Within r2SCAN ΔSCF on r2SCAN+rVV10 geometries, a C atom (in C7H11Ru; bonded to H, 2 C and Ru) of the adsorbed product of the step O-H* + Ru(EtCp)(dmpd) → O-Ru(dmpd)* + EtCpH (dmpd = 2,4-dimethylpentadienyl) on (101) face of alpha-cristobalite SiO<sub>2</sub> carrying 4.9 hydroxyls per square nanometre as single silanols (surface coverage 0.61 nm⁻²) (remark: not checked against measurements; the product may have lower forms) is found to have a core-level C 1s binding-energy shift (relative to C bonded to H, 2 C and Ru in gaseous Ru(EtCp)(dmpd), C-C 1.43 Å, C-Ru 2.22 Å) of 0.82 eV, an initial-state part of the C 1s shift (relative to C bonded to H, 2 C and Ru in gaseous Ru(EtCp)(dmpd), C-C 1.43 Å, C-Ru 2.22 Å) of 1.16 eV and a final-state (screening) part of the C 1s shift (relative to C bonded to H, 2 C and Ru in gaseous Ru(EtCp)(dmpd), C-C 1.43 Å, C-Ru 2.22 Å) of -0.34 eV.
Within PBEsol ΔSCF on r2SCAN+rVV10 geometries, a C atom (bonded to H, 2 C and Ru, and to Hf of the surface; one of 2 alike) of intact adsorbed Ru(EtCp)2 on bare m-HfO<sub>2</sub>(001) surface (surface coverage 0.95 nm⁻²) (remark: not checked against measurements; the surface is metastable, as it has a lower form; partly dissociated, with a bond stretched by over 18%; a bond of the surface opens) is found to have a core-level C 1s binding-energy shift (relative to C bonded to H, 2 C and Ru in gaseous Ru(EtCp)2, a mean over 2 such atoms) of 0.10 eV.
The C<sub>O</sub>–Al<sub>Zr</sub> center in monoclinic zirconium(IV) oxide (charge +1, on the O site with 3 Zr at 2.05 to 2.16 Å, atom: C with 2 O at 1.44 to 1.49 Å, 1 Al at 1.92 Å and 1 Zr at 2.39 Å, part of the defect) was studied in r2SCAN ΔSCF (remark: such values missed their lab check; less sure, as charge may have moved towards the hole), where its C 1s core-level shift with respect to the carbon interstitial in the +4 charge state equals -7.31 eV and its final-state component of the C 1s CLS (vs. C_i with q = +4) equals -0.97 eV.
A C atom (in C3H9Si; bonded to 3 H and Si; one of 3 alike) of the adsorbed product of the step O-H* + SiMe3(NMe2) → O-SiMe3* + HNMe2 on hydroxylated wurtzite ZnO(10-10), with 3.0 terminal OH, 3.0 bridging OH and 3.0 H<sub>2</sub>O per nm² of surface (surface coverage 0.75 nm⁻²) was studied in r2SCAN ΔSCF on r2SCAN+rVV10 geometries (remark: not checked against measurements; the product may have lower forms), where its C 1s BE shift referenced to C attached to 3 H and one Si in TMSDMA vapor equals -1.04 eV, its C 1s core-electron binding-energy shift excluding final-state relaxation, relative to C coordinated by 3 H and Si in gas-phase SiMe₃(NMe₂) equals -0.18 eV and its final-state (relaxation) part of the C 1s binding-energy shift vs C bound to 3 H and one Si in gaseous (dimethylamino)trimethylsilane equals -0.86 eV.
A C atom (in a molecule with no bond to the surface; bonded to 3 H and Si; one of 2 alike) of intact adsorbed SiMe2(NMe2)2 on α-Al<sub>2</sub>O<sub>3</sub> (0001) (hydroxylated, bridging OH: 15.3 nm⁻²) (surface coverage 0.73 nm⁻²) was studied in HSE06 ΔSCF on r2SCAN+rVV10 geometries (remark: not checked against measurements), where its C 1s core-electron binding energy shift (ΔCEBE) from C with 3 H and one Si as bonded neighbors in an isolated Me2Si(NMe2)2 molecule equals -0.64 eV.
Within PBEsol ΔSCF on r2SCAN+rVV10 geometries, a C atom (in CO; bonded to O, and to Al of the surface) of the adsorbed product of the step Ni(CO)4 → Ni(CO)3* + CO* on bare Al(111) (coverage 0.91 per nm²) (remark: not checked against measurements; the product may have lower forms) is found to have a C 1s BE shift (adsorbate-free surface WF added, ref. C bound to O and Ni in Ni(CO)<sub>4</sub> gas) of -4.14 eV.
A C atom (bonded to 3 H and Si; C-Si 1.86 Å) of intact adsorbed SiMe3(NHSiMe3) on clean β-Si<sub>3</sub>N<sub>4</sub>(0001) surface (surface coverage 0.67 nm⁻²) was studied in HSE06 ΔSCF on r2SCAN+rVV10 geometries (remark: not checked against measurements; the surface is metastable, as it has a lower form; at best metastable, as a reacted form is lower), where its core-level C 1s binding-energy shift (relative to C bonded to 3 H and Si in gaseous SiMe3(NHSiMe3)) equals -0.05 eV.
A C atom (in CO; bonded to O, and to N and Ga of the surface) of reacted CO (turned into CH2NO (with NH2 from the slab, on Ga)) on (10-10) surface of GaN with one NH<sub>2</sub> group bound to each outermost gallium atom and one hydrogen atom to each outermost nitrogen atom (surface coverage 1.01 nm⁻²) was studied in HSE06 ΔSCF on r2SCAN+rVV10 geometries (remark: not checked against measurements; other products may be lower; less sure, as electrons probably drifted into a level that the hole pulls down), where its chemical shift ΔE<sub>b</sub> of the carbon 1s binding energy relative to carbon bonded to oxygen in CO vapour equals -5.25 eV.